Computed values

| Formula | Symmetry | Case | Method | Remark | Result |
|---|---|---|---|---|---|
| Mg2Pd3As2 | C2/m | - | DFT (PBEsol) | - | density of states within about 0.2 eV of the Fermi level 0.373 states/eV per atom; shear modulus (Hill average) 31.25 GPa; Young's modulus (Hill average) 85.07 GPa; Poisson's ratio (Hill average) 0.361; longitudinal speed of sound in a polycrystal 4.414 km/s; transverse speed of sound in a polycrystal 2.057 km/s |
| Pd5BiSe2 | I4/mmm | sheet, 2 layers | HSE06+D3(BJ) | doubtful | density of states within about 0.2 eV of the Fermi level 0.398 states/eV per atom |
| Mg₂Zn₃Al₂ | - | (010) thin film, thickness ≈ 10 Å, indices referred to the ordered cell | HISS | - | density of states within about 0.2 eV of the Fermi level 0.364 states/eV per atom |
| AgSn(110) slab | I4/m | slab thickness = 15.0 Å | r2SCAN meta-GGA | - | density of states within about 0.2 eV of the Fermi level 0.373 states/eV per atom |
| Ge2C | I-4m2 | (100) surface, 7.0 Å film | DFT (PBEsol) | - | density of states within about 0.2 eV of the Fermi level 0.162 states/eV per atom |
| CaNi₂O₅(100) slab | Pmmn | slab thickness = 8.9 Å | DFT (PBEsol) | doubtful: the cells may be in different spin or electronic states, so their differences needn't come from the stated change | density of states within about 0.2 eV of the Fermi level 0.435 states/eV per atom; spin polarisation near the Fermi level -17.46 %; largest spin moment on one atom 0.567 μB |
| Pt2GeSn | Pmmn | - | r2SCAN+SOC | - | density of states within about 0.2 eV of the Fermi level 0.347 states/eV per atom |
| YZrGe(100) slab | P4/nmm | slab thickness = 8.3 Å | HSE12s | - | density of states within about 0.2 eV of the Fermi level 0.848 states/eV per atom |
| YVO₃(100) slab | Pnma | slab thickness = 5.6 Å | DFT (PBEsol) | - | density of states within about 0.2 eV of the Fermi level 0.557 states/eV per atom; spin polarisation near the Fermi level 99.82 %; largest spin moment on one atom 1.383 μB |
| MnAl | P4/mmm | (101) surface, 6.4 Å film | DFT (PBEsol) | - | density of states within about 0.2 eV of the Fermi level 0.767 states/eV per atom; spin polarisation near the Fermi level -33.31 %; largest spin moment on one atom 2.776 μB |
| Ti₂AgAl₃(112̄0) slab | P3m1 | slab thickness = 8.7 Å | rMS-RPBEl | - | density of states within about 0.2 eV of the Fermi level 0.734 states/eV per atom |
| Ca₂AgGaN | P2₁/m | - | HSE06 hybrid DFT | - | density of states within about 0.2 eV of the Fermi level 0.251 states/eV per atom |